{"formula": "Ga2O3", "sg": "R3m, #160", "case": "-0.5% biaxial strain in the (0001) plane", "xc": "BEEF-vdW", "strain energy [meV atom⁻¹]": 0.841, "mean in-plane normal stress in the tension-positive convention [GPa]": -2.210}
{"formula": "HfTa2N", "sg": "P4/nmm, #129", "case": "at 4 GPa", "xc": "DFT (PBEsol)", "D(E) averaged from about 0.2 eV below to about 0.2 eV above E_F [states/eV per atom]": 0.634}
{"formula": "Sr2MnO3", "sg": "Immm, #71", "xc": "DFT-LDA", "D(E) averaged from about 0.2 eV below to about 0.2 eV above E_F [states/eV per atom]": 0.200, "spin polarization P close to the Fermi level [%]": -22.34, "largest single-site spin moment (m_max) [μB]": 3.005}
{"formula": "Mn4CP", "sg": "I422, #97", "xc": "DFT (PBEsol)", "bulk modulus K [GPa]": 298}
{"formula": "B2Al4P3As3", "sg": "P3m1, #156", "xc": "DFT (PBEsol)", "G_VRH [GPa]": 47.20, "Young's modulus (Voigt–Reuss–Hill average) [GPa]": 120.3, "C11 [GPa]": 145.1, "C12 [GPa]": 53.56, "C13 [GPa]": 45.03}
{"formula": "Na2PbBr4", "sg": "Cmmm, #65", "xc": "DFT (PBEsol)", "frequency of the lowest Γ-point optical mode (negative values denote imaginary frequencies) [1/cm]": 35.66, "ε_∞ (isotropic average)": 3.625, "long-wavelength refractive index n_∞ averaged over polarisation directions": 1.904}
{"formula": "Nb3HfCN3", "sg": "P4mm, #99", "xc": "DFT (PBEsol)", "volume per atom [Å3/atom]": 11}
{"formula": "AuPd2In", "sg": "P4/mmm", "xc": "LAK", "remark": "doubtful: it includes the strain energy of another functional's geometry", "heat of formation [eV atom⁻¹]": -0.4}
{"formula": "Ge3CO8", "sg": "C2, #5", "xc": "r2SCAN meta-GGA", "G_VRH [GPa]": 19.11, "Young's modulus (Voigt–Reuss–Hill average) [GPa]": 50.65, "Poisson's ratio (Voigt–Reuss–Hill average)": 0.325, "polycrystalline longitudinal sound velocity [km/s]": 4.756, "speed of sound (shear waves, polycrystal) [km/s]": 2.420}
{"formula": "InGaSSe2", "sg": "R3m", "xc": "optB88-vdW", "heat of formation [eV atom⁻¹]": -0.6}
{"formula": "Cu2NiO2", "sg": "R-3m, #166", "xc": "DFT (PBEsol)", "frequency of the lowest Γ-point optical mode (negative values denote imaginary frequencies) [1/cm]": 25.48}
{"formula": "NaLiZnSe2", "sg": "P3m1, #156", "xc": "WC", "hole conductivity effective mass (directional harmonic mean) [m_0]": 0.443}